Simulation summary

[r²SCAN] LaYO2 (lanthanum yttrium oxide) in #166, (11-20) facet, 13.4 Å thin film: work function = 2.3 eV